Calculated properties

Crystal & System & Theory & Remark & ΔE_seg (reference: same defect in bulk MoSi2, negative = segregation favored) [eV] \\
\hline
diffusion of the pair of substitutional As and a vacancy on Si sites along the coincidence interface of tetragonal MoSi2(110) with Ti-terminated TiN(111) & matched at 4:9 surface cells, rotated by 0.1°, TiN strained by 0.9% and 0.6% & r2SCAN meta-GGA & this method missed its lab check; an idealized interface & -1.29 \\